Simulation summary

Crystal & Space group & Method & Result \\
\hline
Ca13Nb3Si8O36 & P1 & hybrid DFT (HSE06) & calculated E$_g$ (direct) 2.06 eV \\
Mg2HgS3 & Fdd2 & hybrid DFT (HSE06) & calculated E$_g$ (direct) 2.75 eV \\
HfSrGeO$_5$ & C2/c, No. 15 & hybrid DFT (HSE06) & calculated E$_g$ (direct) 5.47 eV; calculated band gap with SOC 5.46 eV \\
Sr$_2$OTe & P4/nmm, No. 129 & hybrid DFT (HSE06) & calculated E$_g$ (direct) 2.84 eV; calculated band gap with SOC 2.62 eV \\